Simulation summary

NaAlGe3O8 [R-3m] was studied in HSE06, where its computed band gap equals 4.7 eV.
Within r²SCAN+rVV10, Zn3HfPN5 [P21] is found to have a computed band gap of 3.0 eV.
BeB9O13(OH)3 [P1] was studied in HSE06, where its computed band gap equals 9.6 eV.
Within r2SCAN, Sr3GaO2 [Pnma] is found to have a computed band gap of 0.0 eV.
NbCaNaSiO6 [No. 146] was studied in r2SCAN, where its computed band gap equals 3.4 eV.
PtBiO4 [No. 33] was studied in r²SCAN+rVV10, where its computed band gap equals 0.0 eV.
Within HSE06, chalcopyrite MgSiN2 is found to have a computed band gap of 4.7 eV. When MgSiN2 (Pna21) is measured, the band gap is 5.6 eV (X-ray emission and absorption).
MoB2O6 [P1] was studied in HSE06, where its computed band gap equals 4.0 eV.